DFT results

[r2SCAN meta-GGA] Σ3 (111)[1-10] symmetric tilt grain boundary in bcc W, pulled along its normal at 0 K with the lateral lattice held, 30-site bicrystal 4.5 Å across at its narrowest with boundaries 14 Å apart, 520 eV cutoff, strain counted from the clean bicrystal's length (remark: not fully relaxed): radius of the largest cavity at a strain of 24%, from its centre to the nearest nucleus = 3.4 Å, largest lateral slip between neighbouring atoms (at 24% strain) = 0.3 Å
[r2SCAN meta-GGA] Zr substituting for Al at the Σ9 (221)[1-10] symmetric tilt grain boundary in CsCl-type NiAl, one Zr atom per 0.25 nm² of GB area, tension normal to the GB at 0 K, lateral lattice parameters fixed, 56-site bicrystal, minimum width 4.0 Å, GB spacing 14 Å, strain relative to the length of the clean bicrystal (remark: a lower structure of the boundary may exist; not fully relaxed): radius of the largest cavity at a strain of 24%, from its centre to the nearest nucleus = 3.0 Å, largest lateral slip between neighbouring atoms (at 24% strain) = 0.8 Å
[r2SCAN meta-GGA] Σ = 9 (114) symmetric tilt boundary about [1-10] in bcc molybdenum decorated with interstitial boron, one B atom per 0.21 nm² of GB area, tension normal to the GB at 0 K, lateral lattice parameters fixed, 36-site bicrystal, minimum width 4.5 Å, GB spacing 14 Å, strain relative to the length of the clean bicrystal (remark: not fully relaxed): radius of the largest cavity at a strain of 24%, from its centre to the nearest nucleus = 3.4 Å, largest lateral slip between neighbouring atoms (at 24% strain) = 0.9 Å